Calculated properties

## LaAuTe2 [R-3m]
r2SCAN meta-GGA results
average volume per atom: 31 Å³/atom

## SrCaPb$_2$Te$_4$ (strontium calcium lead telluride) [Imma, No. 74], Imma ordering, 46% unlike pairs
GGA-PBEsol results
average volume per atom: 34 Å³/atom